| formula | symmetry | theory | remark | energy of mixing from Co5Ga6 and Co5Al6 in the Immm structure [meV/atom] |
|---|---|---|---|---|
| Co5Al3Ga3 | Imm2 | DFT-r2SCAN | doubtful | -5.986 |